Simulation summary

Crystal & Space group & Case & Theory & Remark & Result \\
\hline
HfZrTiN3 & P-6m2 & tin substitutional on hafnium (Sn_Hf) (site 1 of 2), 1/8 substitution & DFT-LDA & - & density of states N(E) averaged over approximately EF ± 0.4 eV 0.316 states/eV per atom \\
Ba4MgAg2 & P63/mmc & - & r2SCAN meta-GGA & - & density of states N(E) averaged over approximately EF ± 0.4 eV 0.912 states/eV per atom \\
Hf2Ni & I4/mcm & (100) slab, d_slab = 9.5 Å & r2SCAN meta-GGA & - & nearest-neighbor distance averaged over all atoms 2.616 Å; film thickness measured between the outermost atomic centers 8.074 Å; minimum atomic pair distance r_min 2.510 Å \\
PbSnSSe & Pm & 2D sheet, layer number N = 1 & r²SCAN+rVV10 & - & nearest-neighbor distance averaged over all atoms 2.696 Å; thickness excluding van der Waals radii 8.741 Å; a 4.174 Å; cell length b 4.384 Å \\
LaPbO & P4/nmm & - & r²SCAN+rVV10 & - & mean atomic volume 24 Å^3/atom \\
2H-tantalum(IV) sulfide & P63/mmc & tin substitutional on tantalum (Sn_Ta), 1/8 substitution & rVV10 & - & substitutional energy 4.0 eV \\
CdOsF6 & R-3 & neutral F vacancy, 32-atom cell & HSE06 hybrid DFT & doubtful: differences from other cells or methods may come from unequal k-meshes, smearings or other settings & highest spin moment of any atom 1.824 Bohr magnetons \\
Y6MnSn2 & P-62m & - & optB88-vdW & - & density of states N(E) averaged over approximately EF ± 0.2 eV 1.016 states/eV per atom; highest spin moment of any atom 2.816 Bohr magnetons \\